[r2SCAN+rVV10] InGaAlN3 in Cmc2_1, #36: effective mass of electrons = 0.19 mₑ
[r2SCAN] Al6Se5S, freestanding sheet (remark: doubtful): effective mass of electrons = 0.51 mₑ
[PBE] Rb2PtC2 in P-3m1, #164, keeping the Cs2PtC2 lattice: effective mass of electrons = 0.28 mₑ
[LDA] GeS2 in P6_222, #180: effective mass of electrons = 0.18 mₑ